DFT results

Within GGA-PBEsol, Ge15P [No. 166] (close pair) is found to have a shortest distance between the two P atoms of 2.838 Å.